Simulation summary

At the SOGGA level, the Ga_Nb defect in Ba2LaNbO6 [C2/m, monoclinic] (site fraction 1/4) (remark: doubtful: it includes the strain energy of another functional's geometry) shows a substitution energy of 7.69 eV. At the PBEsol level, the (001) face of BaCuBSe3 [C2/m, monoclinic] (slab thickness = 14.1 Å) shows an electron affinity of 3.72 eV.